First-principles data

Q: What does LAK on r²SCAN geometries give for a Ga atom (neighbours O at 1.86, 1.93, 1.93 and 1.99 Å; nearest metal Ga at 2.90 Å; 1.85 Å from the defect) at an O vacancy (charge +1; the missing O was bonded to 3 Ga; nearest metals Ga at 1.8 Å, Ga at 1.8 Å, Ga at 2.8 Å, Ga at 3.1 Å and Ga at 3.6 Å) in amorphous Ga2O3 (remark: a learned potential made the glass; this form is never the stable one in HSE06)?
A: The l = 0 component of the spin population in the atom's PAW augmentation sphere is 0.042 electrons, the p component of the local spin magnetization in the PAW sphere is 0.041 electrons and the d-projected spin population within the atomic PAW sphere is 0.011 electrons.

Task: estimate the harmonic transition-state theory on r²SCAN+rVV10//rev-vdW-DF2 result for the reaction dmap* + H2O* → Hdmap* + OH* on Cu(111) (Hdmap: 1-dimethylamino-2-propanol, dmap: 1-dimethylamino-2-propoxide) (remark: the same calculation in rev-vdW-DF2 missed its lab check on barriers).
Answer: log10 k_fwd (s⁻¹ per site, unit coverages) at 200 °C 8.1, log10 k_fwd (s⁻¹ per site, unit coverages) at 300 °C 8.5, log10 k_fwd (s⁻¹ per site, unit coverages) at 400 °C 8.9 and log10 of the reverse rate coefficient in s⁻¹ per surface site at 300 °C, for unit coverages of the reacting species 12.2

Q: What does HSE06 on r²SCAN geometries give for a Ga atom (bonded to 4 O; to 5 O without the defect; 3.95 Å from the defect) at an O vacancy holding one H (charge -1; as H on metal; the missing O was bonded to 2 In and 2 Ga; nearest metals Ga at 2.1 Å, In at 2.4 Å, Ga at 2.4 Å, In at 2.8 Å and In at 3.2 Å) in amorphous InGaZnO4 (cooled at 270 K/ps) (remark: such values missed their lab check; a learned potential made the glass; it may ionize in a larger cell; metals trap two of the electrons, and in HSE06 such forms are almost never as stable as charge +1; includes a lasting rearrangement of the glass; the sign means little, as η is near 1)?
A: The ⁷¹Ga quadrupolar coupling constant C_Q is 20.4 MHz.

Task: estimate the ωB97M-V//r²SCAN+rVV10 result for MoO2Cl2 adsorbed on a full inhibitor layer of (dimethylamino)trimethylsilane (bound by SiMe3(NMe2) + H* → SiC3H9* + C2H7N; 2.7 per nm²) on amorphous Al2O3 surface bearing 7.2 OH groups per nm² (1.11 nm² cell) (remark: not checked against measurements; one patch of a glass that a learned potential made; the slab has a lower form).
Answer: adsorption energy for molecular (undissociated) adsorption, negative if favorable -0.69 eV